Boltzmann transport at a constant relaxation time (r²SCAN's bands fitted to HSE06's, with spin-orbit coupling) run on orthorhombic Sr3Bi2O (Pbam), temperature: 300, bands: hse06, doping: 20 finished: Seebeck coefficient with 10²⁰ holes per cm³ at 300 K from the bands alone = 88 μV/K, conductivity mass with 10²⁰ holes per cm³ at 300 K = 0.48 mₑ, complexity factor with 10²⁰ holes per cm³ at 300 K = 1.6, peak power factor with holes at 300 K for 10 fs = 4.0 μW/(cm K²), peak power factor with holes at 300 K for 10 fs along the best axis = 10.7 μW/(cm K²), ratio of the best axis's peak power factor with holes at 300 K to the worst axis's at that doping = 16.5
Boltzmann transport at a constant relaxation time (r²SCAN's bands fitted to HSE06's, with spin-orbit coupling) run on trigonal HfMoTe2Se2 (P-3m1), temperature: 300, bands: hse06, doping: 20 finished: Seebeck coefficient with 10²⁰ holes per cm³ at 300 K from the bands alone = 68 μV/K, conductivity mass with 10²⁰ holes per cm³ at 300 K = 1.48 mₑ, complexity factor with 10²⁰ holes per cm³ at 300 K = 0.4
Boltzmann transport at a constant relaxation time (r²SCAN's bands fitted to HSE06's, with spin-orbit coupling) run on orthorhombic Ba3Bi2O (Pbam), temperature: 300, bands: hse06, doping: 20 finished: Seebeck coefficient with 10²⁰ holes per cm³ at 300 K from the bands alone = 141 μV/K, conductivity mass with 10²⁰ holes per cm³ at 300 K = 0.85 mₑ, complexity factor with 10²⁰ holes per cm³ at 300 K = 1.7, peak power factor with holes at 300 K for 10 fs = 6.7 μW/(cm K²), peak power factor with holes at 300 K for 10 fs along the best axis = 18.2 μW/(cm K²), ratio of the best axis's peak power factor with holes at 300 K to the worst axis's at that doping = 19.8
Boltzmann transport at a constant relaxation time (r²SCAN's bands fitted to HSE06's, with spin-orbit coupling) run on trigonal HfTeSe (P3m1), temperature: 300, bands: hse06, doping: 20 finished: Seebeck coefficient with 10²⁰ holes per cm³ at 300 K from the bands alone = 52 μV/K, conductivity mass with 10²⁰ holes per cm³ at 300 K = 0.23 mₑ, complexity factor with 10²⁰ holes per cm³ at 300 K = 2.1, peak power factor with holes at 300 K for 10 fs = 5.6 μW/(cm K²), peak power factor with holes at 300 K for 10 fs along the best axis = 8.4 μW/(cm K²), ratio of the best axis's peak power factor with holes at 300 K to the worst axis's at that doping = 137.1
Boltzmann transport at a constant relaxation time (r²SCAN's bands fitted to HSE06's, with spin-orbit coupling) run on WC-type HfS (P-6m2) finished: Seebeck coefficient with 10²⁰ holes per cm³ at 300 K from the bands alone = 51 μV/K, ratio of the best axis's peak power factor with electrons at 300 K to the worst axis's at that doping = 1.3, complexity factor with 10²⁰ electrons per cm³ at 300 K = 4.9, complexity factor with 10²⁰ holes per cm³ at 300 K = 3.2
Boltzmann transport at a constant relaxation time (r²SCAN's bands fitted to HSE06's, with spin-orbit coupling) run on Sr2LaGeN (Pnma), temperature: 300, bands: hse06, doping: 20 finished: Seebeck coefficient with 10²⁰ holes per cm³ at 300 K from the bands alone = 65 μV/K, conductivity mass with 10²⁰ holes per cm³ at 300 K = 0.55 mₑ, complexity factor with 10²⁰ holes per cm³ at 300 K = 0.8, peak power factor with holes at 300 K for 10 fs = 2.9 μW/(cm K²), peak power factor with holes at 300 K for 10 fs along the best axis = 5.4 μW/(cm K²), ratio of the best axis's peak power factor with holes at 300 K to the worst axis's at that doping = 3.9
Boltzmann transport at a constant relaxation time (r²SCAN's bands fitted to HSE06's, with spin-orbit coupling) run on rhombohedral BiCuTeSe (R3m), temperature: 300, bands: hse06, doping: 20 finished: Seebeck coefficient with 10²⁰ holes per cm³ at 300 K from the bands alone = 113 μV/K, conductivity mass with 10²⁰ holes per cm³ at 300 K = 0.52 mₑ, complexity factor with 10²⁰ holes per cm³ at 300 K = 2.3, peak power factor with holes at 300 K for 10 fs = 7.2 μW/(cm K²), peak power factor with holes at 300 K for 10 fs along the best axis = 9.8 μW/(cm K²), ratio of the best axis's peak power factor with holes at 300 K to the worst axis's at that doping = 4.7
Boltzmann transport at a constant relaxation time (r²SCAN's bands fitted to HSE06's, with spin-orbit coupling) run on cubic antiperovskite Sr3SiO (Pm-3m), temperature: 300, bands: hse06, doping: 20 finished: Seebeck coefficient with 10²⁰ holes per cm³ at 300 K from the bands alone = 57 μV/K, conductivity mass with 10²⁰ holes per cm³ at 300 K = 0.16 mₑ, complexity factor with 10²⁰ holes per cm³ at 300 K = 4.0, peak power factor with holes at 300 K for 10 fs = 6.3 μW/(cm K²), peak power factor with holes at 300 K for 10 fs along the best axis = 6.3 μW/(cm K²), ratio of the best axis's peak power factor with holes at 300 K to the worst axis's at that doping = 1.0
Boltzmann transport at a constant relaxation time (r²SCAN's bands fitted to HSE06's, with spin-orbit coupling) run on AgBiTeSe (R3m), temperature: 300, bands: hse06, doping: 20 finished: Seebeck coefficient with 10²⁰ holes per cm³ at 300 K from the bands alone = 153 μV/K, conductivity mass with 10²⁰ holes per cm³ at 300 K = 0.21 mₑ, complexity factor with 10²⁰ holes per cm³ at 300 K = 16.0, peak power factor with holes at 300 K for 10 fs = 32.3 μW/(cm K²), peak power factor with holes at 300 K for 10 fs along the best axis = 33.3 μW/(cm K²), ratio of the best axis's peak power factor with holes at 300 K to the worst axis's at that doping = 1.1